Q: What does PET-MAD-S 1.6 (machine-learned potential) give for In2AlAs2Sb [P3m1] (at 3 GPa)?
A: The lowest optical phonon at the zone centre (negative if imaginary) is 31.83 cm⁻¹.

Task: estimate the HSE06@PBE result for an ultrathin sheet of Bi<sub>3</sub>SbTe<sub>6</sub> (+1% biaxial strain in its plane).
Answer: ionization potential 5.48 eV